Relaxed structures from a DFT study of Sb on As's site at the As core of the 90° Shockley partial in GaAs (F-43m)

They can include metastable forms and reference structures, such as a clean host or a free molecule. Learned potentials proposed many of the starting structures, and made any amorphous part.

The defect in the dipole's cell (As287Ga288Sb, charge -3, net moment 1 μB), relaxed in r2SCAN:
576
Lattice="19.6274 -19.6999 0.0151 21.968 19.6999 -0.0305 0 0 16.0337" pbc="T T T"
As 20.438 -16.826 0.022
Ga 22.724 -15.995 0.02
As 15.676 -13.537 0.015
As 22.624 -13.538 0.014
Ga 17.994 -12.716 0.017
Ga 24.904 -12.675 0.006
As 10.974 -10.264 0.021
As 17.963 -10.254 0.014
As 24.874 -10.236 0.005
Ga 20.282 -9.437 0.012
As 20.312 -6.982 0.014
As 27.189 -6.996 0.003
Ga 22.627 -6.155 0.01
Ga 29.491 -6.205 0.012
Ga 8.595 -6.117 0.019
Ga 15.694 -6.144 0.006
As 29.517 -3.772 -0.001
As 8.504 -3.659 0.021
As 15.819 -3.687 0.002
As 22.734 -3.703 0.014
Ga 3.819 -2.868 0.021
Ga 18.179 -2.872 0.008
Ga 25.049 -2.865 -0.003
As 18.514 -0.428 0.008
As 25.295 -0.423 0.02
Ga 1.154 0.417 0.05
Ga 20.835 0.418 -0.003
As 28.13 2.81 -0.003
As 35.439 2.815 0.002
As 21.139 2.867 0.005
As 14.359 3.001 -0.005
Ga 30.55 3.553 0.026
Ga 16.643 3.75 0.004
Ga 23.479 3.694 0.003
Ga 37.745 3.699 -0.004
As 30.593 6.067 0.002
As 16.713 6.184 0.002
As 23.585 6.155 0.002
Ga 32.926 6.936 -0.008
Ga 19.008 6.993 -0.001
Ga 25.919 6.969 0.004
As 19.025 9.439 -0.003
As 25.948 9.434 -0.002
Ga 14.434 10.214 0.01
Ga 21.325 10.262 -0.006
Ga 28.275 10.256 0.002
As 14.408 12.645 0.033
As 21.286 12.714 -0.01
As 28.247 12.723 -0.008
Ga 16.689 13.479 -0.02
Ga 23.588 13.54 -0.01
As 23.486 15.994 -0.015
Ga 18.861 16.8 -0.019
Ga 31.835 -3.119 0.099
As 3.485 -0.415 0.097
Ga 7.914 0.401 0.063
Ga 13.881 0.621 0.277
Sb 32.331 -0.578 0.509
Ga 11.641 0.614 1.31
As 34.743 -0.594 1.784
Ga 12.173 -6.052 1.947
As 12.236 -3.569 1.858
As 28.628 -0.44 1.943
As 10.969 2.935 1.901
Ga 8.705 7.019 1.949
As 16.985 -16.822 2.02
Ga 19.284 -15.989 2.025
As 19.169 -13.535 2.019
As 26.047 -13.502 1.994
Ga 14.459 -12.757 2.018
Ga 21.473 -12.715 2.016
As 14.458 -10.27 2.013
As 21.436 -10.26 2.014
As 28.306 -10.254 1.99
Ga 30.618 -9.5 1.999
Ga 9.814 -9.395 2.027
Ga 16.791 -9.44 2.02
Ga 23.738 -9.428 2.013
As 30.607 -7.08 2
As 16.828 -6.971 2.026
As 23.762 -6.979 2.012
As 9.826 -6.9 2.018
Ga 19.164 -6.158 2.02
Ga 26.069 -6.162 2.003
As 5.033 -3.672 2.032
As 19.283 -3.699 2.029
As 26.151 -3.712 2
Ga 35.113 -3.008 1.988
Ga 21.618 -2.864 2.017
Ga 28.459 -2.904 2
Ga 14.677 -2.811 1.987
As 21.879 -0.413 2.036
Ga 17.489 0.408 2.041
Ga 24.209 0.429 2.01
Ga 39.308 0.423 1.996
As 4.243 2.872 2.009
As 17.715 2.864 2.009
As 24.617 2.87 2.013
Ga 34.136 3.547 2.001
Ga 20.021 3.695 2.014
Ga 27.004 3.666 2.007
Ga 6.494 3.758 1.968
Ga 13.212 3.823 1.973
As 27.08 6.141 2.011
As 34.09 6.06 1.993
As 13.272 6.241 2.001
As 20.13 6.152 2.006
Ga 29.435 6.93 2.014
Ga 15.579 6.984 2.006
Ga 22.442 6.981 2.007
As 15.586 9.416 2.01
As 22.475 9.44 2.002
As 29.461 9.425 2.003
Ga 17.874 10.246 2.003
Ga 24.791 10.268 2.002
As 17.834 12.691 1.997
As 24.766 12.729 1.998
Ga 20.12 13.523 1.994
Ga 27.083 13.567 2.001
As 20.015 15.973 1.986
Ga 22.292 16.813 1.987
As 21.994 19.272 2.001
Ga 32.899 -6.304 2.085
Ga 7.351 -2.791 2.07
As 15.2 -0.401 2.067
Ga 4.672 0.426 2.082
As 31.664 2.782 2.105
As 32.863 -3.884 2.151
As 7.051 -0.336 2.213
Ga 30.877 0.422 2.389
As 11.752 -0.361 3.639
Ga 11.189 -2.75 3.919
As 38.122 -0.43 3.939
Ga 35.739 0.394 3.898
Ga 9.858 3.807 3.932
As 9.848 6.236 3.946
As 20.442 -16.826 4.028
Ga 22.73 -15.995 4.029
As 15.672 -13.548 4.019
As 22.618 -13.544 4.021
Ga 17.992 -12.723 4.02
Ga 24.908 -12.718 4.013
As 10.977 -10.265 4.026
As 17.965 -10.262 4.019
As 24.863 -10.274 4.013
Ga 27.159 -9.471 4.001
Ga 13.298 -9.393 4.009
Ga 20.284 -9.443 4.017
As 20.318 -6.986 4.018
As 27.152 -7.042 4.007
As 13.317 -6.902 3.988
Ga 29.464 -6.326 4.001
Ga 22.632 -6.154 4.014
Ga 15.672 -6.113 4.029
Ga 8.674 -6.004 4.029
As 29.439 -3.917 3.984
As 36.23 -3.76 4.02
As 22.743 -3.701 4.015
As 15.764 -3.646 4.041
As 8.702 -3.496 4.036
Ga 3.791 -2.878 4.023
Ga 18.146 -2.854 4.034
Ga 25.059 -2.876 4.005
As 3.46 -0.422 4.029
As 25.295 -0.422 4.016
Ga 1.141 0.417 4.015
Ga 27.609 0.375 3.963
As 28.132 2.817 4.037
As 35.417 2.844 3.988
As 14.283 2.871 3.963
As 21.144 2.87 4.021
As 7.576 3 3.997
Ga 16.582 3.679 4.008
Ga 23.482 3.703 4.015
Ga 37.746 3.69 3.982
As 16.685 6.132 4.008
As 23.595 6.166 4.012
Ga 32.935 6.936 4.006
Ga 12.139 7.021 4.004
Ga 18.984 6.963 4.009
Ga 25.929 6.989 4.01
As 12.131 9.443 4.006
As 19.013 9.416 4.005
As 25.97 9.459 4.005
Ga 14.445 10.19 4.022
Ga 21.312 10.249 4.005
Ga 28.303 10.297 4.002
As 14.429 12.61 4.046
As 21.276 12.703 3.999
As 28.309 12.783 3.998
Ga 16.688 13.495 4.008
Ga 23.576 13.53 3.998
As 23.466 15.984 3.992
Ga 18.851 16.815 3.981
Ga 31.663 -3.054 4.141
As 18.478 -0.409 4.103
Ga 14.049 0.397 4.055
Ga 20.814 0.421 4.066
Ga 30.552 3.629 4.102
As 30.583 6.114 4.056
Ga 8.082 0.613 4.299
As 31.104 -0.649 4.614
Ga 10.316 0.606 5.337
As 28.861 -0.626 5.803
As 34.783 -0.451 5.935
As 10.943 2.929 5.913
As 16.958 -16.829 6.024
Ga 19.265 -16.002 6.028
As 19.158 -13.543 6.028
As 26.044 -13.501 6.031
Ga 14.502 -12.711 6.024
Ga 21.464 -12.724 6.027
As 21.428 -10.268 6.024
As 28.307 -10.257 6.005
As 14.481 -10.239 6.01
Ga 30.611 -9.475 6.025
Ga 9.817 -9.398 6.032
Ga 16.81 -9.427 6.022
Ga 23.729 -9.44 6.016
As 30.598 -7.053 6.029
As 16.848 -6.967 6.017
As 23.75 -6.992 6.02
As 9.826 -6.904 6.032
Ga 32.899 -6.288 6.046
Ga 19.182 -6.154 6.023
Ga 26.058 -6.196 6.016
Ga 12.171 -6.054 6.013
As 26.116 -3.752 6.015
As 5.006 -3.701 6.018
As 19.308 -3.699 6.022
As 12.223 -3.566 6.012
Ga 28.423 -3.029 5.986
Ga 21.647 -2.866 6.027
Ga 35.059 -2.911 6.001
Ga 7.31 -2.812 6.019
As 21.959 -0.418 6.044
Ga 24.282 0.429 6.043
Ga 39.257 0.411 5.964
As 4.236 2.878 6.021
As 17.691 2.862 6.022
As 24.615 2.877 6.026
Ga 13.233 3.72 5.977
Ga 20.011 3.687 6.021
Ga 26.983 3.686 6.019
Ga 34.233 3.672 6.029
Ga 6.498 3.76 6.026
As 20.123 6.147 6.016
As 34.152 6.144 6.008
As 13.258 6.168 5.995
As 27.077 6.155 6.02
Ga 8.709 7.009 5.967
Ga 15.561 6.954 6.013
Ga 22.438 6.974 6.015
Ga 29.419 6.978 6.039
As 15.583 9.39 6.021
As 22.471 9.433 6.01
As 29.454 9.456 6.018
Ga 17.87 10.234 6.008
Ga 24.787 10.256 6.009
As 17.837 12.679 6.006
As 24.755 12.715 6.001
Ga 20.117 13.532 5.999
Ga 27.069 13.545 5.996
As 20.015 15.987 5.988
Ga 22.293 16.826 5.993
As 21.992 19.285 5.985
As 32.855 -3.868 6.077
Ga 14.632 -2.781 6.068
As 6.762 -0.401 6.099
Ga 4.485 0.415 6.063
Ga 17.302 0.419 6.098
As 31.897 2.832 6.08
As 14.911 -0.33 6.213
Ga 32.48 0.423 6.27
As 10.204 -0.385 7.643
Ga 10.813 -2.774 7.919
Ga 9.872 3.779 7.933
As 20.433 -16.827 8.034
Ga 22.72 -15.997 8.034
As 15.676 -13.541 8.032
As 22.621 -13.54 8.031
Ga 17.993 -12.716 8.035
Ga 24.902 -12.679 8.023
As 10.98 -10.257 8.039
As 17.967 -10.252 8.031
As 24.871 -10.239 8.023
Ga 13.311 -9.419 8.019
Ga 20.286 -9.434 8.03
Ga 27.174 -9.438 8.009
As 20.322 -6.975 8.032
As 27.184 -7.001 8.022
As 13.351 -6.944 7.996
Ga 29.487 -6.219 8.035
Ga 8.595 -6.116 8.037
Ga 15.699 -6.14 8.025
Ga 22.642 -6.148 8.03
As 29.513 -3.789 8.024
As 36.219 -3.756 7.995
As 8.504 -3.659 8.039
As 15.826 -3.684 8.021
As 22.765 -3.691 8.033
Ga 3.816 -2.866 8.034
Ga 18.187 -2.868 8.032
Ga 25.095 -2.865 8.034
As 18.527 -0.425 8.035
As 25.493 -0.423 7.973
As 38.206 -0.433 7.984
Ga 35.857 0.332 8.005
Ga 1.133 0.414 8.045
Ga 20.854 0.417 8.036
Ga 27.901 0.391 7.976
As 28.191 2.844 7.992
As 35.438 2.806 8.015
As 7.631 2.882 8.006
As 21.142 2.868 8.028
As 14.357 3.003 8.015
Ga 23.481 3.697 8.032
Ga 37.738 3.692 8.01
Ga 16.641 3.752 8.025
As 30.602 6.105 8.025
As 9.841 6.212 7.967
As 16.712 6.185 8.022
As 23.585 6.157 8.024
Ga 32.943 6.946 8.018
Ga 12.138 6.994 7.996
Ga 19.005 6.996 8.019
Ga 25.92 6.967 8.029
As 12.132 9.423 8.006
As 19.025 9.442 8.016
As 25.949 9.432 8.019
Ga 14.437 10.202 8.017
Ga 21.323 10.266 8.012
Ga 28.273 10.263 8.025
As 14.412 12.628 8.033
As 21.285 12.719 8.004
As 28.247 12.727 8.011
Ga 16.678 13.503 7.998
Ga 23.586 13.544 8.005
As 23.483 15.997 7.997
Ga 18.845 16.809 7.987
Ga 31.806 -3.025 8.102
As 3.472 -0.414 8.102
Ga 7.915 0.401 8.08
Ga 30.602 3.611 8.058
Ga 13.875 0.624 8.298
As 32.286 -0.676 8.379
Ga 11.637 0.616 9.331
As 12.236 -3.568 9.875
As 34.662 -0.51 9.936
As 10.966 2.937 9.92
As 16.98 -16.826 10.034
Ga 19.277 -15.991 10.039
As 19.17 -13.535 10.035
As 26.047 -13.5 10.012
Ga 14.468 -12.75 10.038
Ga 21.473 -12.713 10.033
As 14.467 -10.263 10.03
As 21.44 -10.257 10.032
As 28.307 -10.247 10.011
Ga 30.615 -9.478 10.023
Ga 9.817 -9.393 10.046
Ga 16.799 -9.433 10.038
Ga 23.742 -9.423 10.032
As 30.603 -7.056 10.034
As 16.839 -6.964 10.043
As 23.773 -6.973 10.033
As 9.827 -6.898 10.035
Ga 19.177 -6.15 10.038
Ga 26.081 -6.151 10.029
Ga 12.175 -6.051 9.964
As 5.03 -3.669 10.047
As 19.306 -3.691 10.046
As 26.188 -3.7 10.038
Ga 21.65 -2.856 10.039
Ga 35.117 -2.901 10.007
Ga 14.678 -2.809 10.003
As 21.985 -0.41 10.032
As 28.822 -0.448 10.039
Ga 24.367 0.41 10.015
Ga 39.303 0.415 9.99
As 4.24 2.874 10.024
As 17.715 2.867 10.028
As 24.649 2.865 10.023
Ga 34.169 3.547 10.025
Ga 27.036 3.644 10.041
Ga 20.02 3.699 10.032
Ga 6.492 3.76 9.984
Ga 13.21 3.826 9.991
As 27.096 6.126 10.022
As 34.109 6.063 10.014
As 13.27 6.244 10.02
As 20.129 6.155 10.023
Ga 29.443 6.938 10.043
Ga 8.704 7.024 9.968
Ga 15.577 6.989 10.024
Ga 22.441 6.984 10.026
As 15.584 9.42 10.026
As 22.474 9.443 10.019
As 29.463 9.43 10.023
Ga 17.87 10.254 10.017
Ga 24.79 10.269 10.02
As 17.83 12.698 10.008
As 24.764 12.731 10.013
Ga 20.116 13.529 10.006
Ga 27.08 13.569 10.019
As 20.01 15.977 9.992
Ga 22.287 16.815 9.996
As 21.992 19.273 10.001
Ga 32.904 -6.291 10.063
As 32.905 -3.89 10.087
Ga 28.509 -2.895 10.05
Ga 7.348 -2.79 10.086
As 15.199 -0.399 10.083
Ga 4.664 0.426 10.09
Ga 17.487 0.41 10.058
As 31.733 2.77 10.076
As 7.045 -0.335 10.226
Ga 31.187 0.349 10.224
As 11.749 -0.36 11.656
Ga 11.187 -2.75 11.935
Ga 35.883 0.37 11.874
Ga 9.857 3.81 11.949
As 20.44 -16.824 12.043
Ga 22.729 -15.992 12.045
As 15.683 -13.544 12.037
As 22.622 -13.539 12.038
Ga 17.998 -12.718 12.038
Ga 24.912 -12.709 12.031
As 10.981 -10.265 12.043
As 17.972 -10.257 12.036
As 24.872 -10.262 12.032
Ga 13.301 -9.391 12.024
Ga 20.29 -9.436 12.035
Ga 27.168 -9.446 12.02
As 20.329 -6.98 12.036
As 27.172 -7.014 12.033
As 13.32 -6.899 12.004
Ga 29.47 -6.236 12.032
Ga 15.675 -6.11 12.043
Ga 22.644 -6.144 12.036
Ga 8.672 -6.004 12.046
As 22.77 -3.693 12.037
As 36.24 -3.75 12.015
Ga 3.788 -2.877 12.038
Ga 18.152 -2.851 12.042
Ga 25.095 -2.86 12.046
As 3.461 -0.42 12.04
As 25.42 -0.419 12.046
As 38.237 -0.429 11.996
Ga 1.143 0.42 12.02
Ga 20.85 0.416 12.048
As 35.44 2.826 12.019
As 14.282 2.871 11.978
As 21.154 2.868 12.028
As 7.574 3.002 12.013
Ga 16.579 3.684 12.024
Ga 23.497 3.692 12.028
Ga 37.745 3.692 12.004
As 16.683 6.139 12.027
As 9.848 6.24 11.963
As 23.6 6.159 12.022
Ga 32.942 6.936 12.018
Ga 12.138 7.029 12.021
Ga 18.982 6.966 12.025
Ga 25.935 6.979 12.021
As 19.01 9.419 12.018
As 12.132 9.452 12.023
As 25.972 9.453 12.017
Ga 14.444 10.208 12.035
Ga 21.31 10.252 12.021
Ga 28.304 10.295 12.022
As 14.426 12.628 12.045
As 21.273 12.706 12.013
As 28.307 12.783 12.016
Ga 16.688 13.51 12.017
Ga 23.573 13.532 12.013
As 23.462 15.986 12.005
Ga 18.867 16.816 12.001
As 29.518 -3.825 12.051
As 15.77 -3.644 12.054
As 8.7 -3.495 12.052
Ga 31.806 -3.017 12.074
As 18.502 -0.408 12.1
Ga 27.798 0.334 12.133
Ga 14.046 0.397 12.07
As 28.171 2.808 12.061
Ga 30.586 3.587 12.087
As 30.603 6.087 12.06
Ga 8.078 0.614 12.314
As 31.438 -0.674 12.356
Ga 10.312 0.606 13.352
As 34.938 -0.45 13.943
As 10.942 2.929 13.929
As 16.968 -16.827 14.047
Ga 19.27 -15.997 14.049
As 19.165 -13.538 14.046
As 26.046 -13.498 14.048
Ga 14.504 -12.709 14.037
Ga 21.47 -12.717 14.044
As 21.435 -10.261 14.042
As 14.482 -10.237 14.026
As 28.311 -10.249 14.021
Ga 30.612 -9.457 14.04
Ga 9.816 -9.4 14.046
Ga 16.81 -9.426 14.037
Ga 23.737 -9.426 14.033
As 16.847 -6.966 14.033
As 23.765 -6.977 14.04
As 30.605 -7.034 14.042
As 9.825 -6.905 14.048
Ga 19.18 -6.154 14.037
Ga 26.072 -6.154 14.036
Ga 12.17 -6.055 14.028
As 5.003 -3.7 14.034
As 19.304 -3.7 14.033
As 26.177 -3.713 14.049
As 12.223 -3.567 14.027
Ga 21.641 -2.867 14.034
Ga 35.098 -2.917 14.012
Ga 7.307 -2.811 14.035
Ga 28.466 -2.827 14.022
As 21.951 -0.42 14.038
Ga 24.274 0.419 14.024
Ga 39.341 0.421 13.994
As 4.235 2.879 14.038
As 17.693 2.862 14.033
As 24.625 2.87 14.036
Ga 13.233 3.72 13.992
Ga 20.015 3.684 14.028
Ga 27 3.684 14.036
Ga 34.238 3.675 14.031
Ga 6.497 3.762 14.042
As 20.125 6.146 14.028
As 34.155 6.146 14.025
As 13.259 6.168 14.008
As 27.079 6.153 14.032
Ga 8.71 7.015 13.983
Ga 15.558 6.965 14.03
Ga 22.44 6.971 14.025
Ga 29.428 6.954 14.044
As 15.577 9.404 14.039
As 22.471 9.431 14.022
As 29.458 9.44 14.031
Ga 17.869 10.233 14.022
Ga 24.787 10.253 14.021
As 17.839 12.676 14.013
As 24.753 12.713 14.015
Ga 20.12 13.528 14.019
Ga 27.068 13.545 14.013
As 20.022 15.98 14.01
Ga 22.301 16.822 14.015
As 22.049 19.286 14.019
Ga 32.912 -6.279 14.061
As 32.889 -3.866 14.079
Ga 14.632 -2.782 14.08
As 28.998 -0.466 14.088
As 6.759 -0.4 14.116
Ga 4.481 0.416 14.079
Ga 17.311 0.418 14.096
Ga 32.645 0.433 14.074
As 31.91 2.814 14.079
As 14.917 -0.331 14.221
As 10.203 -0.385 15.658
Ga 10.813 -2.774 15.934
Ga 27.638 0.351 15.896
Ga 9.873 3.778 15.948
Ga 13.305 -9.425 16.034
Ga 27.177 -9.433 16.025
As 13.347 -6.948 16.012
As 36.238 -3.784 16.006
As 38.281 -0.434 16.009
Ga 35.976 0.375 15.95
As 7.631 2.882 16.022
As 9.842 6.211 15.982
Ga 12.14 6.991 16.009
As 12.134 9.42 16.014
